Computed values

HSE06 run on monoclinic Ga₂O₃, Mg_Ga-Ge_Ga, charge +1, spin 1/2, on the Ga site with 4 O at a mean 1.84 Å and the Ga site with 6 O at a mean 2.00 Å, about C1 symmetry, nucleus: Ga with 4 O at 1.82 to 1.91 Å, 3.25 Å from the atom with the most spin (remark: the isotropic part lacks core polarization) finished: ⁶⁹Ga isotropic hyperfine coupling = -38.8 MHz, anisotropic part (A∥ − a_iso)/2 of the ⁶⁹Ga hyperfine interaction = 0.56 MHz